Calculated properties

| compound | symmetry | theory | remark | hole mass (harmonic mean over directions) [m_e] |
|---|---|---|---|---|
| Pb7S8Sn | #225 | DFT-r2SCAN | doubtful: the gap is so narrow that the bands may be inverted | 0.081 |